Simulation summary

Within PET-OMAD-S (machine-learned potential), Cu2LiAgBr4 (I222) (in the unit cell of KLiCu2Br4) (remark: without LO-TO splitting) is found to have a highest optical phonon frequency at Γ of 274 cm⁻¹.
Within DFT-HSE06, ScPd2Ga (P63/mmc) is found to have a density of states within about 0.2 eV of the Fermi energy of 0.571 states/eV per atom.
Zn2HgCd3Te6 (Cm) was studied in PBEsol+D3(BJ) (remark: doubtful: it includes the strain energy of another functional's geometry), where its heat of formation equals -0.22 eV atom⁻¹.
Within DFT-PBEsol, Ni3CoCr (Cm) is found to have a density of states within about 0.4 eV of the Fermi energy of 1.324 states/eV per atom, a spin polarization ratio near the Fermi energy of -25.33 %, an arithmetic mean of the Voigt and Reuss shear moduli of 124.1 GPa, a polycrystalline Young's modulus (Hill) of 317.8 GPa, a largest normal-mode wavenumber at the simulation cell's Brillouin-zone center of 290.0 cm⁻¹ and a largest local magnetic moment (spin contribution) of 1.107 μB.
Within rVV10, ThZnBr6 (C2/m) is found to have a B_0 of 21 GPa.
B4NPAs2 (P-4m2) was studied in GFN1-xTB (tight binding), where its mean atomic volume equals 11.0 Å³/atom.
LuTaSe4 (P2/c) (-3% uniaxial strain along [010]) was studied in PET-OMat-S (machine-learned potential), where its lowest q = 0 optical phonon frequency ν_opt (minus sign if imaginary) equals 43.92 cm⁻¹.
Within optB86b-vdW, InGaSb2Te6 (Imm2) (remark: doubtful: it includes the strain energy of another functional's geometry) is found to have a heat of formation of -0.10 eV atom⁻¹.
Within DFT-r2SCAN, AgK2SbO4 (I-4) ((001) biaxial strain, ε = -2%) is found to have a strain energy per atom of 2.879 meV atom⁻¹ and an average of the two in-plane principal stresses (tension taken as positive) of -1.118 GPa.
Within DFT-PBEsol, Re4Nb (I4/mmm) is found to have a mean atomic volume of 15.2 Å³/atom.
Within DFT-r2SCAN, CaSr2BN3 (P4/mmm) is found to have a mean atomic volume of 16.5 Å³/atom.
GaZn2LiSe4 (I-42m) was studied in DFT-PBEsol, where its mean atomic volume equals 22.5 Å³/atom.
Ca2BaSeO6 (R-3) was studied in DFT-PBEsol, where its lowest q = 0 optical phonon frequency ν_opt (minus sign if imaginary) equals 94.75 cm⁻¹, its mean clamped-ion dielectric constant equals 3.903, its orientationally averaged refractive index in the long-wavelength limit equals 1.976 and its Δn (n_e − n_o) equals -0.016.
Within HISS, Mn3Si (Pm-3m) (in the unit cell of Mn3Ge) (remark: doubtful; without LO-TO splitting) is found to have a highest optical phonon frequency at Γ of 224 cm⁻¹.
Pt3Ru6NbTa2 (C2/m) was studied in DFT-PBEsol, where its density of states within about 0.4 eV of the Fermi energy equals 0.729 states/eV per atom.
Within PET-OMAD-S (machine-learned potential), Ga5PAsSb3 (R3m) ((10-10) biaxial strain, ε = -1.6%) is found to have a strain energy per atom of 4.577 meV atom⁻¹ and an average of the two in-plane principal stresses (tension taken as positive) of -1.824 GPa.
Within DFT-PBEsol, SrBaFr2F6 (Fm-3m) is found to have a calculated bandgap energy of 5.44 eV.
Within PET-OMat-S (machine-learned potential), Rh2IrYC (P4/mmm) is found to have a B_0 of 206 GPa.
Pt5W (R32) was studied in DFT-r2SCAN, where its mean atomic volume equals 15.2 Å³/atom.
Be3Mg2S4Se (Imm2) was studied in DFT-PBEsol, where its ε_s equals 7.9.
GaNaP2Se3S3 (P1) was studied in HSE06+D3, where its mean atomic volume equals 23.1 Å³/atom.
Within DFT-PBEsol, PtPdTi6 (Pm-3) ((110) biaxial strain, ε = +1.5%) is found to have a mean atomic volume of 15.7 Å³/atom.
CaSrS2 (P4/mmm) was studied in DFT-HSE06, where its calculated smallest direct gap equals 3.402 eV.
MgSn3SSe3 (R3m) was studied in PET-OMat-S (machine-learned potential), where its lowest q = 0 optical phonon frequency ν_opt (minus sign if imaginary) equals 39.50 cm⁻¹.
Within BLYP, InCaGe (P3m1) is found to have a density of states within about 0.2 eV of the Fermi energy of 0.389 states/eV per atom and an average Fermi velocity of 5.798 10⁵ m/s.
Within DFT-PBEsol, HgCdPb4S4Se2 (P1) is found to have a calculated bandgap energy of 0.19 eV.
Within r2SCAN+D3(BJ)-ATM, Zr3N2O3 (Cmcm) is found to have a mean atomic volume of 14.3 Å³/atom.
Cu4CaSrSi4 (Cmmm) was studied in PET-OMAD-S (machine-learned potential), where its B_0 equals 88 GPa.
GaInAg2SeTe3 (P1) was studied in DFT-r2SCAN, where its lowest q = 0 optical phonon frequency ν_opt (minus sign if imaginary) equals 27.65 cm⁻¹.
ZrSnI5Cl (P1) was studied in DFT-PBEsol, where its calculated density equals 4.873 g cm⁻³, its avg. NN distance r_NN equals 2.754 angstrom, its unit-cell edge length a equals 7.215 angstrom, its b-axis lattice constant equals 7.271 angstrom, its lattice parameter c equals 7.738 angstrom and its mean shortest distance from Cl to any other atom equals 2.375 angstrom.
Al4ZnAs4S (R3m) ((0001) biaxial strain, ε = +2.4%) was studied in DFT-r2SCAN, where its mean atomic volume equals 23.1 Å³/atom.
Zr2SiPTe2 (P-4m2) was studied in r2SCAN+D3(BJ), where its density of states within about 0.2 eV of the Fermi energy equals 0.228 states/eV per atom.